Simulation summary

At the r2SCAN+rVV10 with HSE06 band edges level, Pm-3m HoHg(100) on Pbca HfO2(010) (remark: this method failed a lab check: a barrier's change between two metals on one substrate; 4f levels left out) shows a Schottky barrier to the conduction band of 0.98 eV and a Schottky barrier to the valence band of 5.03 eV.

At the r2SCAN+rVV10 with HSE06 band edges level, P213 CoSi(110) on I4/mmm Ba2ZnN2(110) (remark: this method failed a lab check: a barrier's change between two metals on one substrate) shows a Schottky barrier to the conduction band of -0.05 eV and a Schottky barrier to the valence band of 1.23 eV.

According to r2SCAN+rVV10 with HSE06 band edges, tetragonal ZrO2(001) contacted by B2 PrMg(100) (remark: this method failed a lab check: a barrier's change between two metals on one substrate; 4f levels left out) has a Schottky barrier to the conduction band of 0.65 eV and a Schottky barrier to the valence band of 5.04 eV.

According to r2SCAN with HSE06 band edges, YAu on AlP(001) (remark: this method failed its lab check) has a Schottky barrier to the conduction band of 0.21 eV and a Schottky barrier to the valence band of 2.05 eV.

At the r2SCAN+rVV10 with HSE06 band edges level, Fm-3m TbAs(100) on P4/nmm LaOBr(001) (remark: this method failed a lab check: a barrier's change between two metals on one substrate; 4f levels left out) shows a Schottky barrier to the conduction band of 1.23 eV and a Schottky barrier to the valence band of 3.79 eV.

At the r2SCAN with HSE06 band edges level, the VRh3/AlN(000-1) metal-semiconductor junction (remark: this method failed its lab check) shows a Schottky barrier to the conduction band of 2.57 eV and a Schottky barrier to the valence band of 3.04 eV.

According to r2SCAN with HSE06 band edges, the ZrSi2/4H-SiC(0001) metal-semiconductor junction (remark: this method failed its lab check) has a Schottky barrier to the conduction band of 0.78 eV and a Schottky barrier to the valence band of 2.35 eV.

At the r2SCAN with hybrid band edges level, the a-Si0.8Mg0.2O1.8/4H-SiC heterojunction (remark: a learned potential made the glass; this method failed a lab check: barrier for electrons) shows a conduction-edge offset (Si0.8Mg0.2O1.8 relative to 4H-SiC) of 2.703 eV.

According to r2SCAN with HSE06 band edges, the MoNi3/InAlP2(001) metal-semiconductor junction (remark: this method failed its lab check) has a Schottky barrier to the conduction band of 1.10 eV and a Schottky barrier to the valence band of 1.13 eV.

According to r2SCAN+rVV10 with HSE06 band edges, tetragonal Cu2HgGeS4(110) contacted by cubic Sc3InN(110) (remark: this method failed a lab check: a barrier's change between two metals on one substrate) has a Schottky barrier to the conduction band of 0.58 eV and a Schottky barrier to the valence band of 0.51 eV.

At the r2SCAN+rVV10 with HSE06 band edges level, the Sb(01-12)/h-BN monolayer junction shows a Schottky barrier to the conduction band of 2.988 eV and a Schottky barrier to the valence band of 2.633 eV.

According to r2SCAN with HSE06 band edges, the Pd2Si/4H-SiC(0001) metal-semiconductor junction (remark: this method failed its lab check) has a Schottky barrier to the conduction band of 1.73 eV and a Schottky barrier to the valence band of 1.40 eV.